Calculated properties

With ωB97M-V//PBE0-D3(BJ), we obtain for the gas-phase reaction BiEt3 + NH3 → BiEt2(NH2) + C2H6 (remark: not checked against measurements; the barrier from the reactants' complex may be much higher) an enthalpy of activation at 298 K (one step, relative to separated reactants) of 183.7 kJ mol⁻¹, a single-step Gibbs energy of the transition state relative to separated reactants at 298 K and 1 bar of 227 kJ mol⁻¹, a single-step Gibbs energy of the transition state relative to separated reactants at 500 K and 1 bar of 256 kJ mol⁻¹ and a single-step Gibbs energy of the transition state relative to separated reactants at 700 K and 1 bar of 285 kJ mol⁻¹.
Calculations on elemental tantalum [Im3̄m, no. 229] (relaxed [100] tensile loading at a fixed hydrostatic pressure of 8 GPa, with the pressurized crystal as the stress and strain reference) with r2SCAN yield a true stress σ at a tensile strain of 15% of 15.5 GPa, a true stress σ at a tensile strain of 16.5% of 15.8 GPa, a true stress σ at a tensile strain of 17.5% of 15.7 GPa, a true stress σ at a tensile strain of 18.1% of 15.4 GPa, a true stress σ at a tensile strain of 18.8% of 14.9 GPa and a true stress σ at a tensile strain of 20% of 14.0 GPa.
Calculations on the gas-phase reaction Si2H6 + HF → SiH3F + SiH4 with CCSD(T)//PBE0-D3(BJ) (remark: not checked against measurements) yield a heat of reaction at 298 K (ΔH, negative if exothermic) of -126.5 kJ mol⁻¹.
With ωB97M-V//ωB97X-D3(BJ), we obtain for the reactant complex of the gas-phase oxidative addition RhCp + HI → RhHCpI (total spin 1) (remark: not checked against measurements) a relative enthalpy at 298 K (vs. separated reactants) of -71.4 kJ mol⁻¹.
With r2SCAN+rVV10, we obtain for a slab model of the monoclinic Hf₀.₅Zr₀.₅O₂ (1̄11) surface (P21/c, free-standing, 5 cation layers) (hafnium planes alternating with zirconium planes, each surface having 1 oxygen atom(s) per 44 Å² cell replaced with 2 fluorine atoms apiece) (remark: not checked against measurements) an interlayer relaxation between cation layers 1 and 2 relative to the bulk (numbered from the surface with the higher vacuum level) of -0.7 %, an interlayer relaxation between cation layers 2 and 3 relative to the bulk (numbered from the surface with the higher vacuum level) of 0.0 %, an interlayer relaxation between cation layers 3 and 4 relative to the bulk (numbered from the surface with the higher vacuum level) of 0.1 % and an interlayer relaxation between cation layers 4 and 5 relative to the bulk (numbered from the surface with the higher vacuum level) of -0.3 %.
Calculations on the reaction Si-N + NH3 → Si-NH2 + H-N of one molecule with one Si-N bond in SiBCN glass (H atomic fraction 8%, model stoichiometry Si₂₈B₂₄N₅₄C₈H₁₀) (mean from a sample of 3 typical bonds) with r2SCAN+rVV10 (remark: barely checked against measurements; the glass is a bond-switching model; this glass's gap and easiest reactions may be those of defects; probably about 0.2 eV too low, to judge by coupled cluster on molecules; many such bonds gave no path; at some sites the attacked bond doesn't fully break) yield an E_TS (vs. free gas + empty glass) of 3.49 eV and a barrier to reaction from the molecule's energetically most favourable state beside the bond of 2.68 eV.
With r2SCAN on HSE06 geometries, we obtain for an O interstitial complexed with a F-for-C substitution in 4H-carborundum [P6₃mc, no. 186] (4H polytype, charge 0, spin 1/2, on the quasi-cubic site of C, about Cs symmetry, nucleus: Si with 4 C at 1.88 to 1.89 Å, 2.91 Å from the atom with the most spin, mean of 2 alike) (remark: probably depends on the cell's size; the isotropic part lacks core polarization) a ²⁹Si isotropic hf coupling (A_xx + A_yy + A_zz)/3 of -16.2 MHz and an anisotropic part b of the silicon-29 hyperfine interaction (where A∥ = a + 2b) of -0.22 MHz.
With PBEsol ΔSCF on r2SCAN+rVV10 geometries, we obtain for a surface Hf atom (bonded to 6 O, and to N of the adsorbate; 1.7 Å below the adsorbate-free surface's top heavy atom; one of 2 alike) beside intact adsorbed Hf(NEtMe)4 on hydroxylated monoclinic HfO₂(1̄11) surface (2.3 terminal OH/nm², 2.3 bridging OH/nm²) (at a coverage of 0.76/nm²) (remark: its lab check passed, but had no case like this; less sure for a transition metal in a compound) a XPS chemical shift of Hf 4f7/2 from the substrate component of -0.07 eV.
Calculations on an In atom (bonded to 5 O; to 4 O without the defect; 3.19 Å from the defect) at an O vacancy holding two H (charge +2; as one H on metal and a hydroxyl; the missing O was bonded to 3 In; nearest metals In at 1.8 Å, In at 2.3 Å, In at 2.3 Å, In at 3.2 Å and In at 3.6 Å) in a-In–Ga–Zn–O with cation ratio In:Ga:Zn = 10:1:1 with r2SCAN (remark: not checked against measurements; a learned potential made the glass; without the cell's charged background, about 0.2 eV higher per unit of positive charge; with the core hole its sign may differ) yield an In 1s BE shift (initial state only) vs. mean In BE of the defect-free film of -0.14 eV and an initial-state chemical shift of the In 1s XPS binding energy from the same atom's defect-free value of -0.06 eV.
With harmonic transition-state theory on RPBE//rev-vdW-DF2, we obtain for *SiClCH₃ → *SiCH₃ + *Cl on C54-TiSi₂(111) (Si-terminated) a log10 of the rate constant of the forward reaction in s⁻¹ at 200 °C of 8.6, a log10 of the rate constant of the forward reaction in s⁻¹ at 300 °C of 9.3, a log10 of the rate constant of the forward reaction in s⁻¹ at 400 °C of 9.9 and a log₁₀(k_−1/s⁻¹), reverse step, per site with θ = 1 for each reacting adsorbate, T = 300 °C of 11.0.
With RPBE//rev-vdW-DF2, we obtain for an adlayer of chd on Ru(0001) (1.02 nm² cell, chd: 1,3-cyclohexadiene) (remark: not checked against measurements; at best metastable in rev-vdW-DF2) a ΔE_ads per adsorbate (mean, 1.0 nm^-2, negative = exothermic) of -0.72 eV.
Calculations on SiGe (F-43m) at a substitutional Ga doping level of 2.2×10²⁰ cm⁻³ (Ge-site dopant fraction x = 0.926%) (ordered alloy, neutral dopants in a periodic supercell, undoped r2SCAN lattice parameters, without SOC) with r2SCAN (remark: not checked against measurements) yield a Fermi level position below the valence band maximum of 0.133 eV and an ε_c − ε_F of 0.884 eV.
Calculations on an H atom (neighbours Ga at 1.56 Å (which has 3 O), In at 2.42 Å (5 O); nearest O at 2.43 and 2.55 Å) at interstitial H (charge -1; as H on metal; nearest metals Ga at 1.6 Å, Ga at 2.4 Å, In at 2.4 Å, Zn at 2.5 Å and Zn at 3.2 Å) in a-In–Ga–Zn–O with cation ratio In:Ga:Zn = 1:1:2 with HSE06 on r2SCAN geometries (remark: such values missed their lab check, which had only other elements; a learned potential made the glass; usually not the lowest form at this charge) yield a quadrupolar coupling C_Q(²H) of 0.073 MHz and an EFG asymmetry parameter η of 0.02.
Calculations on Cp adsorbed on Hf/N-terminated HfN(100) with rev-vdW-DF2 (remark: the program warned about an electronic state) yield a net Bader charge of the adsorbate of -0.68 e, a change in work function due to adsorption of one adsorbate per 1.03 nm² of 0.20 eV and a highest harmonic vibrational frequency of the adsorbate of 3113 cm^-1.
Calculations on randomly located oxygen interstitial defects (O_i) in Ni₂Al₃ [P3̄m1, no. 164] (concentration of 6.0 per 100 lattice sites, initially placed at the site identified by a DFT search) with r2SCAN on PBEsol geometries (remark: the interstitials may not be on their most stable site; many interstitials left their starting site; not fully relaxed) yield an approximate relative contribution of aluminum to the PDOS at E_F of 15 %, an approximate relative contribution of nickel to the PDOS at E_F of 82 % and an approximate relative contribution of oxygen to the PDOS at E_F of 3 %.
Calculations on the reaction Cu(hfac)2* → Cu(CF3C(O)CC(CF3)O)(hfac)* + H* on Al-terminated θ-CuAl2(001) (hfac: hexafluoroacetylacetonate) with rev-vdW-DF2 (remark: this method puts whole depositions too far uphill) yield a reaction energy with each species adsorbed separately of 0.68 eV.
Calculations on Zn on Be's site in wurtzite BeO [P63mc] (neutral, 1e20 defects/cm³, averaged over directions) with PBEsol (partly with r2SCAN force constants) + T-matrix and Boltzmann transport (remark: the same calculation in r2SCAN missed its lab check) yield a lattice thermal conductivity (T = 300 K, boundary mean free path Λ_b = 20 nm) of 45.5 W/m-K, a lattice thermal conductivity (T = 300 K, boundary mean free path Λ_b = 100 nm) of 97.9 W/m-K and a lattice thermal conductivity (T = 300 K, boundary mean free path Λ_b = 1000 nm) of 146 W/m-K.
With ωB97X-D3(BJ), we obtain for gaseous Zr(iPr)Cl3⁻ (doublet, anion of: trichloro(isopropyl)zirconium) a Hirshfeld N_α − N_β for each Cl atom of 0.04.
Calculations on O-vacancy defect near the interface of an amorphous HfO₂ film on amorphous In₂O₃ (a-In₂O₃ side, 6.5 Å from interface 1, site with 4 In nearest neighbors) with HISS (remark: one site in one model; one charge is only metastable; the glass itself may hold the carrier; a charge may be bound only by the small cell; a lower structure may be missing; the same calculation in HSE06 missed its lab check) yield a thermodynamic charge-state transition energy (+2/+1) measured from the valence band top of amorphous In₂O₃ of 3.31 eV.
Calculations on a C atom (bonded to 3 C, and to Ir of the surface) of intact adsorbed (1,3-cyclohexadiene)(methylcyclopentadienyl)iridium on pristine Ir(111) (at a coverage of 0.98/nm²) with PBEsol ΔSCF on r2SCAN+rVV10 geometries (remark: not checked against measurements; partly dissociated, with a bond stretched by over 18%) yield a core-level C 1s binding-energy shift (relative to C bonded to 3 C and Ir in gaseous Ir(MeCp)(chd), after adding the adsorbate-free surface's work function) of -0.23 eV.
With HSE06 on r2SCAN geometries, we obtain for a Ga atom (bonded to 5 O; 3.24 Å from the defect) at an O vacancy holding one H (charge -1; as H on metal; the missing O was bonded to 3 In; nearest metals In at 1.7 Å, In at 1.9 Å, In at 2.4 Å, Ga at 3.4 Å and In at 3.4 Å) in amorphous In-Ga-O with In:Ga = 1:1 (remark: such values missed their lab check; a learned potential made the glass; metals trap two of the electrons, and in HSE06 such forms are almost never as stable as charge +1) a ⁷¹Ga C_Q of 18.8 MHz.
Calculations on the gas-phase reaction Ti(OtBu)4 + NH3 → Ti(NH2)(OtBu)3 + tBuOH with r2SCAN-D4//PBE0-D3(BJ) (remark: not checked against measurements) yield a heat of reaction at 298 K (ΔH, negative if exothermic) of 77.1 kJ mol⁻¹.
With r2SCAN molecular dynamics, we obtain for the recoil ejection of N from the surface of clean GaN(101̄0) surface (kick 25° from the outward normal at a random open azimuth to the N atom, which has 3 N-Ga bonds to the surface and is outermost, 0.99 nm² cell at 0 K) (remark: not checked against measurements) an estimated outward translational energy of the desorbed N atom after a recoil of 8.838 eV of 0.40 eV and an estimated outward translational energy of the desorbed N atom after a recoil of 10.98 eV of 2.42 eV.
With r2SCAN+rVV10, we obtain for 2D SnTe (monolayer, SnS prototype) (in a form with no polar shift, on its own relaxed lattice) (remark: not checked against measurements) a total energy with respect to the polar structure of 8.18 meV per 4-atom cell.
Calculations on an O atom (bonded to 4 In; 2.68 Å from the defect) at interstitial H (charge -1; as H on metal; nearest metals In at 1.8 Å, In at 2.3 Å, In at 2.5 Å, In at 2.5 Å and In at 3.2 Å) in amorphous In2O3 with r2SCAN (remark: such values missed their lab check; a learned potential made the glass; usually not the lowest form at this charge) yield a ¹⁷O C_Q of -1.67 MHz and an EFG asymmetry parameter η of 0.42.
Calculations on the reaction O-Hf(NEtMe)3* + HCOOH → O-Hf(NEtMe)2(O2CH)* + HNEtMe (co-reactant's ligand exchange; following O-H* + Hf(NEtMe)4 → O-Hf(NEtMe)3* + HNEtMe; the grafted Hf is bonded to one O and one OH of the surface) on α-cristobalite SiO2(101) with 4.9 single silanols per nm² (1.63 nm² cell) with r2SCAN+rVV10 (remark: this method missed its lab check on barriers; a higher saddle may lie on the way; a lower path may exist; the saddle may be that of another motion) yield an activation barrier from the adsorbed state of 0.54 eV and an energy of the transition state above the separated reactants of -0.25 eV.
With HSE06 on r2SCAN geometries, we obtain for a Ga atom (neighbours O at 1.79, 1.83 and 1.85 Å; nearest metal Ga at 2.88 Å; 1.65 Å from the defect) at an O vacancy (charge +1; the missing O was bonded to 3 Ga; nearest metals Ga at 1.6 Å, Ga at 1.9 Å, Ga at 2.4 Å, Zn at 3.5 Å and Zn at 3.7 Å) in amorphous Ga-Zn-O with Ga:Zn = 1:2 (remark: not checked against measurements; a learned potential made the glass; this method's Ga and In couplings were 30 to 70% too small in two measured radicals; the isotropic part lacks core polarization; this form is never the stable one in HSE06) a ⁶⁹Ga isotropic hyperfine coupling constant of 906 MHz, a smallest-magnitude principal value of the ⁶⁹Ga hyperfine tensor of 849 MHz, a ⁶⁹Ga hyperfine coupling A_yy (intermediate-magnitude principal value) of 853 MHz and a ⁶⁹Ga hyperfine principal value (largest in magnitude) of 1017 MHz.
Calculations on H2 adsorbed on hydroxylated monoclinic ZrO2(-111), with 4.5 bridging OH per nm², carrying the product of O-H* + RuO4 → O-RuO3(OH)* (1.33 nm² cell, gas at 10 Pa) with transition-state theory on rev-vdW-DF2//r2SCAN+rVV10 (remark: not checked against measurements) yield a common logarithm of the fraction of sites occupied by the intact molecule at equilibrium at 250 °C, disregarding reactions of -8.5.
With r2SCAN, we obtain for a Zn atom (bonded to 4 O; 2.71 Å from the defect) at an O vacancy holding one H (charge -1; as H on metal; the missing O was bonded to 3 In; nearest metals In at 1.6 Å, In at 1.9 Å, In at 2.1 Å, Zn at 3.0 Å and Zn at 3.3 Å) in amorphous InGaZnO4 of low density (4.75 g/cm³) (remark: not checked against measurements; a learned potential made the glass; it may ionize in a larger cell; metals trap two of the electrons, and in HSE06 such forms are almost never as stable as charge +1; without the cell's charged background, about 0.2 eV higher per unit of positive charge; with the core hole its sign may differ) a Zn 1s BE shift (initial state only) vs. mean Zn BE of the defect-free film of -0.29 eV and an initial-state chemical shift of the Zn 1s XPS binding energy from the same atom's defect-free value of -0.67 eV.
Calculations on gaseous SiH2Cl2 (10 Pa partial pressure, N₂ buffer gas at 100 Pa) with unimolecular rate theory on PBE0-D3(BJ) (remark: the same calculation in ωB97M-V missed its lab check on main-group rates) yield a log10 of the total rate of unimolecular breakdown in one step, in s⁻¹, at 100 °C of -25.6, a log10 of the total rate of unimolecular breakdown in one step, in s⁻¹, at 200 °C of -17.4, a log10 of the total rate of unimolecular breakdown in one step, in s⁻¹, at 300 °C of -12.1, a log10 of the total rate of unimolecular breakdown in one step, in s⁻¹, at 400 °C of -8.4 and a decomposition temperature at a total one-step unimolecular rate of 0.01 s⁻¹ of 715 °C.
Calculations on the reaction cyclo[CH2CH2CH2CH2CH2CH2]* → cyclo[CH2CH2CH2CH2CH2CH]* + H* on Mo/N-terminated β-Mo2N(001) with harmonic transition-state theory on RPBE//rev-vdW-DF2 (remark: the reactant is unbound in this method, so this means little) yield a log10 of the rate constant of the forward reaction in s⁻¹ at 200 °C of 2.1, a log10 of the rate constant of the forward reaction in s⁻¹ at 300 °C of 3.8 and a log10 of the rate constant of the forward reaction in s⁻¹ at 400 °C of 5.0.
With HSE06, we obtain for vacancy-compensated Mg-doped wurtzite Al₀.₆₇Sc₀.₃₃N (Mg on 12.5% of cation sites, vacancies on 4.17% of N sites) (fully relaxed, single Al₂₆Sc₁₆Mg₆N₄₆ SQS, single domain) (remark: not checked against measurements) an elastic stiffness C11 of 263 GPa, an elastic stiffness C12 of 132 GPa, an elastic stiffness C13 of 117 GPa, an elastic stiffness C33 of 156 GPa and an elastic stiffness C44 of 97 GPa.